DFT results

HfO2 (100) (P4_2/nmc, #137), 10.8 Å thick film by MACE-MPA-0 (machine-learned potential) -> surface energy per unit area 1.01 J/m²
Al2Sn (11-20) (P6_222, #180), 11.2 Å thick film by r²SCAN+SOC (remark: doubtful: it includes the strain energy of another functional's geometry) -> surface energy per unit area 0.42 J/m²
AlKMo2O8 (10-10) (P-3m1, #164), 4.9 Å thick film by r²SCAN (remark: doubtful: it includes the strain energy of another functional's geometry) -> surface energy per unit area 2.16 J/m²
InGa3As4 (Cm), (010) surface, 6.1 Å film by GGA-PBE (remark: doubtful: it includes the strain energy of another functional's geometry) -> surface energy per unit area 0.47 J/m²
L12 CuNi3 (111), 10.1 Å thick film by GGA-PBE (remark: doubtful: it includes the strain energy of another functional's geometry) -> surface energy per unit area 1.76 J/m²
B1 SeY (001), 11.4 Å thick film by GGA-PBEsol -> surface energy per unit area 0.53 J/m²
In2Te2S (Cm), (010) surface, 6.4 Å film by r²SCAN+SOC (remark: doubtful: it includes the strain energy of another functional's geometry) -> surface energy per unit area 0.33 J/m²
Hg2In (100) (I4/mmm, #139), 9.2 Å thick film by PET-OMat-S (machine-learned potential) -> surface energy per unit area 0.25 J/m²
Pd3Rb2Se4 (010) (Fddd, #70), 5.5 Å thick film by GGA-PBEsol -> surface energy per unit area 0.72 J/m²
Pb2SSe (11-20) (R-3m, #166), 8.6 Å thick film by GGA-PBE -> surface energy per unit area 0.23 J/m²
anatase-type O2Zr (110), 8.5 Å thick film by r²SCAN (remark: doubtful: it includes the strain energy of another functional's geometry) -> surface energy per unit area 1.68 J/m² [measured: O2Zr (monoclinic, P21/c): mean surface energy 3.4 J/m² (surface enthalpy, anhydrous surface, averaged over facets, calorimetry on nanoparticles)]
Al4As2InP3 (100) (Imm2, #44), 6.0 Å thick film by LDA (remark: doubtful: it includes the strain energy of another functional's geometry) -> surface energy per unit area 1.01 J/m²
Pb2Rh (101) (I4/mcm, #140), 11.2 Å thick film by SevenNet-l3i5 (machine-learned potential) -> surface energy per unit area 0.48 J/m²
InN (11-20), 7.2 Å thick film by GGA-PBE -> surface energy per unit area 1.24 J/m²
WZ AlAs (11-20), 16.2 Å thick film by GGA-PBEsol -> surface energy per unit area 0.74 J/m²
AlBMo MAB phase (001), 10.8 Å thick film by PET-OMat-S (machine-learned potential) -> surface energy per unit area 2.67 J/m²
pyrite-type PdSe2 (010), 6.3 Å thick film by MACE-MPA-0 (machine-learned potential) -> surface energy per unit area 0.17 J/m²
AlRu2Ta (110) (P4/mmm, #123), 4.4 Å thick film by LDA (remark: doubtful: it includes the strain energy of another functional's geometry) -> surface energy per unit area 2.73 J/m²
CuAu-type BiNa (101), 14.1 Å thick film by LDA+SOC (remark: doubtful: it includes the strain energy of another functional's geometry) -> surface energy per unit area 0.35 J/m²
W2Ag (Fmmm), (010) surface, 6.6 Å film by GGA-PBE -> surface energy per unit area 2.07 J/m²
CaC2-type LuC2 (I4/mmm), (100) surface, 8.8 Å film by SevenNet-0 (machine-learned potential) -> surface energy per unit area 0.95 J/m²
PtAl (P4/mmm), (110) surface, 13.7 Å film by GGA-PBEsol (remark: doubtful: it includes the strain energy of another functional's geometry) -> surface energy per unit area 1.11 J/m²
Si4TaW (010) (Cmmm, #65), 8.0 Å thick film by PW91 (remark: doubtful: it includes the strain energy of another functional's geometry) -> surface energy per unit area 2.09 J/m²
SSeZn2 (010) (Pmc2_1, #26), 13.4 Å thick film by PBE+D3(BJ) (remark: doubtful: it includes the strain energy of another functional's geometry) -> surface energy per unit area 0.53 J/m²